DFT results

## baddeleyite-type HfO2, H_i–Al_Hf complex, charge -1, spin 1/2, about C1 symmetry, nucleus: Hf with 7 O at 2.07 to 2.23 Å, 3.26 Å from the atom with the most spin
HSE06 results
remark: hardly checked against measurements for such a metal; this charge is never the stable one; the orbital term is left out, and may be large; the isotropic part lacks core polarization
smallest-magnitude principal value of the ¹⁷⁷Hf hyperfine tensor: -7.45 MHz
principal component of A(¹⁷⁷Hf) with the second-largest magnitude: -21.8 MHz
largest-magnitude principal value of the ¹⁷⁷Hf hyperfine tensor: -23.4 MHz